Calculated properties

## amorphous SiO$_2$ surface with a coverage of 4.1 OH/nm², etch step (*O)SiF3 + COF2(g) → *OCOF + SiF4(g) (COF2 breaking the last Si-O back bond; once the site has reacted with 2 HF), initial d(Si-F) = 1.56, 1.57, 1.57 Å and d(Si-O) = 1.60 Å at the reacting Si, 1.60 Å bond broken, cell area 1.45 nm²
RPBE//r²SCAN+rVV10 results
remark: r2SCAN+rVV10 missed its lab check on barriers; one patch of a glass that a learned potential made; one site of one small amorphous model; the surface is metastable, as it has a lower form
E(TS) − E(adsorbed reactants): 1.97 eV
ΔE$_{TS}$ vs. isolated reactants: 2.02 eV
transition-state energy relative to the adsorbed products: 2.22 eV
overall E$_a$ (max. rise from any state to a later one, incl. desorption): 2.02 eV

## amorphous Si$_3$N$_4$, surface groups: 4.3 NH$_2$/nm² + 4.3 NH/nm², reaction N-H* + Hf(MeCp)2Me(OMe) → N-Hf(MeCp)2Me* + MeOH (Hf(MeCp)2Me(OMe) = methoxo(methyl)bis(methylcyclopentadienyl)hafnium), simulation cell cross-section 1.16 nm²
ωB97M-V//r²SCAN+rVV10 results
remark: r2SCAN+rVV10 missed its lab check on barriers; its edge-sharing tetrahedra may be unusually reactive; one patch of a glass that a learned potential made; the slab has a lower form
E$_{TS}$ − E$_{IS}$, with the adsorbed state as initial state (IS): 0.99 eV
saddle-point energy relative to the isolated reactants: -0.18 eV

## bare Mo(110), reaction Mo(MeCp)(CO)2(NO) → Mo(MeCp)(CO)2* + NO* (Mo(MeCp)(CO)2(NO) = dicarbonyl(methylcyclopentadienyl)(nitrosyl)molybdenum), 1.12 nm² cell
rev-vdW-DF2//r²SCAN+rVV10 results
remark: r2SCAN+rVV10 missed its lab check on barriers; the adsorbed molecule has a nearly broken bond
E$_{TS}$ − E$_{IS}$, with the adsorbed state as initial state (IS): 1.71 eV

## bare amorphous Al$_2$O$_3$ substrate, reaction aniline → NHPh* + H* (by N-H scission), simulation cell cross-section 1.11 nm²
optB88-vdW//r²SCAN+rVV10 results
remark: r2SCAN+rVV10 missed its lab check on barriers; one patch of a glass that a learned potential made
E$_{TS}$ − E$_{IS}$, with the adsorbed state as initial state (IS): 0.99 eV
saddle-point energy relative to the isolated reactants: -0.83 eV